DFT results

Within r2SCAN ΔSCF on r2SCAN+rVV10 geometries, a surface Mg atom (bonded to 3 F and 3 O; 1.0 Å below the surface's top heavy atom; one of 12 alike) of fluorinated MgO(111), with 13.1 bridging F per nm² (remark: its lab check passed, but had no case like this) is found to have a Mg 2p3/2 binding energy shift relative to the substrate peak of 0.75 eV, a Mg 2p3/2 initial-state shift vs. the substrate line of 0.31 eV and a Mg 2p3/2 XPS shift due to final-state effects, measured from the substrate's own peak of 0.44 eV.
A Mg atom (bonded to 6 C, and to 2 O of the surface) of intact adsorbed MgCp2 on amorphous SiO$_{2}$ with 4.1 OH groups/nm² (surface coverage 0.69 nm⁻²) was studied in HSE06 ΔSCF on r2SCAN+rVV10 geometries (remark: not checked against measurements; one small patch, and a learned potential made the glass; the surface is metastable, as it has a lower form; partly dissociated, with a bond stretched by over 18%), where its core-level Mg 2p3/2 binding-energy shift (relative to Mg bonded to 10 C in gaseous MgCp2) equals -0.76 eV.